Task: estimate the ωB97X-D3(BJ) result for the gas-phase addition MoO2Br2 + HF → MoO(OH)Br2F.
Answer: atomic charge of Mo in the first reactant from Hirshfeld population analysis 0.83 e, length of the reacting H–F bond in the second reactant 0.93 angstrom and Mayer bond order (MBO) of the reactive H–F bond in the second reactant 0.97

Q: What does ωB97M-V/SMD//B3LYP-D4 give for the aqueous cleavage of the Si-O bond of Si(CH3)2(OH)-OSiH3 (a cluster model of a low-k organosilicate) by H2PO4⁻ (3 further explicit waters, etchant at 1 mol/L, an alternative to the lowest path found, direct path with no adduct) (remark: this method missed its lab check)?
A: The effective activation Gibbs energy at 25 °C (maximum rise above the lowest preceding minimum, reactants included) is 99.9 kJ/mol.